crystal & system & theory & remark & result \\
\hline
vacuum-separated ZrO$_{2}$ (001) slab containing 6 cation planes and constructed from the antipolar orthorhombic structure (space group Pbca) & hkl in the 10.1 × 5.3 × 5.1 Å cell setting, 2 HF/53 Å² adsorbed on each face & one-shot HSE06 on r2SCAN+rVV10 orbitals and geometries & not checked against measurements; the bare film is only metastable & energy change from the bare film (per HF taken up, negative if favorable) -2.631 eV \\
a free-standing (011) film of 8 cation layers cut from polar orthorhombic (Pca21) HfO2 & polar axis c, with 1 × (O replaced by NH) on each face per 37 Å² cell & one-shot HSE06 on r2SCAN+rVV10 orbitals and geometries & not checked against measurements; includes the effect of the field from its faces' net charge; the bare film is only metastable; it may have no barrier to the lower form; only metastable & energy change from the bare film (per O replaced by NH, taking up NH3 and giving off H2O, negative if favorable) 0.977 eV \\
freestanding Hf$_{0.5}$Zr$_{0.5}$O$_{2}$ membrane with (101) faces and 8 cation layers, derived from the polar oIII polymorph (Pca2_1) & c as the polar axis, Hf layers alternating with Zr layers, each surface carrying 1 adsorbed HF per 37 Å² & HSE06 on r2SCAN+rVV10 geometries & not checked against measurements; includes the effect of the field from its faces' net charge; the bare film is only metastable; it may have no barrier to the lower form; only metastable & energy change from the bare film (per HF taken up, negative if favorable) -2.803 eV \\